Simulation summary

A neutral helium interstitial defect in Yb3Pd4 [R-3] (28-atom cell) was studied in PBEsol (remark: doubtful), where its electronic density of states near the Fermi level (within about 0.4 eV) equals 6.570 states/eV per atom. A phosphorus substitutional on germanium (site 4 of 7) in SnGe5 [Pmm2] (1 in 20) was studied in r2SCAN+SOC, where its electronic density of states near the Fermi level (within about 0.4 eV) equals 0.158 states/eV per atom. Nb4O5 [P42/nmc] was studied in BLYP, where its electronic density of states near the Fermi level (within about 0.4 eV) equals 0.334 states/eV per atom. Within r2SCAN+D3(BJ)-ATM, an arsenic substitutional on selenium (site 2 of 3) in Hf4S3Se3Te2 [Cm] (1 in 6) is found to have an electronic density of states near the Fermi level (within about 0.4 eV) of 0.147 states/eV per atom. Within r2SCAN, a lithium substitutional on gold (site 2 of 3) in Pd2Au5Zn [Pbam] (10% Li) is found to have an electronic density of states near the Fermi level (within about 0.4 eV) of 0.243 states/eV per atom. Within MS0, an aluminum substitutional on zinc in V2Ir3Zn [P4/mmm] (1 in 4) is found to have an electronic density of states near the Fermi level (within about 0.4 eV) of 0.794 states/eV per atom. Within LDA, La3YIn4 [P4/mmm] is found to have an electronic density of states near the Fermi level (within about 0.4 eV) of 0.700 states/eV per atom. Within rev-vdW-DF2, Nb3Te2 [I4/mmm] is found to have an electronic density of states near the Fermi level (within about 0.4 eV) of 0.562 states/eV per atom.